Computed values

Task: estimate the r²SCAN molecular dynamics result for one impact of a neutral 5 eV H atom on bare W(110) surface (incidence along the surface normal, lateral distance 0.87 Å to an W at the top and 0.84 Å to an W 2.1 Å below the top, slab temperature 0 K, at peak projectile force) (remark: one trajectory, not a mean; leaves out the loss to the electrons, which may be larger).
Answer: force acting on the projectile 20.6 eV/Å, projectile–nearest W distance 1.23 Å, height of the topmost host atom minus that of the projectile -0.76 Å and instantaneous projectile kinetic energy 3.67 eV

Q: What does r²SCAN molecular dynamics give for one impact of a neutral 50 eV Ar atom on rearranged form of amorphous Si3N4 with NH2 and NH (incident at 55° from the normal, on a line that passes 1.34 Å from H 2.4 Å below the top and 1.36 Å from N 3.0 Å below the top, slab at 0 K, at the moment of the greatest force on the projectile) (remark: one trajectory, not a mean; a learned potential made the glass)?
A: The force acting on the projectile is 35.1 eV/Å, the projectile–nearest Si distance is 1.62 Å, the height of the topmost host atom minus that of the projectile is 1.95 Å and the instantaneous projectile kinetic energy is 20.09 eV.

Q: What does r²SCAN molecular dynamics give for one impact of a neutral 50 eV Ar atom on bare α-quartz SiO₂(0001) with a siloxane-bridged termination (incidence along the surface normal, lateral distance 1.66 Å to an O at the top and 1.59 Å to an O 0.2 Å below the top, slab temperature 0 K, at peak projectile force) (remark: one trajectory, not a mean)?
A: The force acting on the projectile is 26.9 eV/Å, the projectile–nearest O distance is 1.64 Å and the height of the topmost host atom minus that of the projectile is 2.87 Å.